Simulation summary

half-Heusler TiRhSb(110) surface in #216, 8.6 Å slab | HSE06 | theoretical smallest direct gap: 0.725 eV
YZrCu$_4$Si$_4$ in #123 | MACE-MPA-0 (machine-learned potential) | bulk modulus: 131 GPa
TiV$_5$(110) surface in #12, 3.6 Å slab | HSEsol | density of states within about 0.2 eV of the Fermi level: 0.953 states/eV per atom
NbCoAl in #38, neutral Nb vacancy defect (next to 5 Al, 7 Co and 4 Nb), periodic cell with 36 atoms | r²SCAN | density of states within about 0.4 eV of the Fermi level: 0.852 states/eV per atom
KBiSeTe(11$\bar{2}$0) surface in #160, 4.4 Å slab | HISS+SOC | ionization energy: 5.0 eV
ScTiTaO$_6$(100) surface in #102, 7.1 Å slab | HSE06 | theoretical band gap: 4.4 eV
Cd2Hg2SSe3 in R3m, neutral Se vacancy (next to 1 Cd and 3 Hg), 32-atom cell, from the pure elements | MACE-MPA-0 (machine-learned potential) | formation energy: 1.9 eV
Ni$_{13}$Cu$_3$ in #38, substitutional Co impurity at the Ni site (site 2 of 7), 1 out of 26 | r²SCAN | substitution energy: 0.0 eV